PBEsol, with HSE06's band energies predicts that B2AsP (Pna21) has an electron momentum relaxation time of 130 fs, an electron mobility μ<sub>e</sub> along the most favorable axis, from full electron–phonon matrix elements of 800 cm²/Vs, a magnitude of the Seebeck coefficient at an electron concentration of 10¹⁸ cm⁻³ in that model of 480 uV/K, a conduction-band density-of-states mass from the HSE06 band structure of 1.07 m_e and an electron weighted mobility μ<sub>w</sub> of 660 cm²/Vs.